With PBEsol, we obtain for the (100) In3Ga2PSb4 surface [Imm2] (8.8 Å film) an electron affinity of 4.1 eV.
Calculations on neutral O at an interstitial site (O_i) in Hf2CrSi2 (hafnium chromium silicide) [P4/mbm] (30-atom cell) with r2SCAN yield a density of states within about 0.4 eV of the Fermi level of 0.471 states/eV per atom, a spin polarisation near the Fermi level of 5.86 %, a net spin moment of the cell of 8.145 μB and a largest spin moment on one atom of 2.427 μB.
With PET-OMat-S+D3(BJ) (machine-learned potential), we obtain for ordered CdS0.4Te0.6 [Imm2] an energy of formation of -0.5 eV/atom.
Calculations on a neutral N monovacancy (V_N) in Ba3RuN3 (barium ruthenium nitride) [P63/m] (28-atom cell, from the pure elements) with r2SCAN yield a defect formation energy of 1.5 eV.